Computed values

compound & space group & functional & bulk modulus [GPa] \\
\hline
AlGaB2N4 & R3m & PET-OMAD-S (machine-learned potential) & 249 \\
PbSi3C2Ge2 & P3m1 & GFN1-xTB (tight binding) & 90 \\